{"formula": "VW2CN2", "sg": "C2", "xc": "r2SCAN", "shortest bond length from C to its first coordination sphere [Å]": 2.138, "longest center-to-vertex distance in the C coordination polyhedron [Å]": 2.169}